Simulation summary

Task: estimate the r2SCAN+rVV10//rev-vdW-DF2 result for B–hfac bond cleavage on Rh(100) (BOC(CF3)(CHC(CF3)(O))* → hfac* + B*) (hfac: hexafluoroacetylacetonate) (remark: the same calculation in rev-vdW-DF2 missed its lab check).
Answer: activation energy from the adsorbed reactant 1.07 eV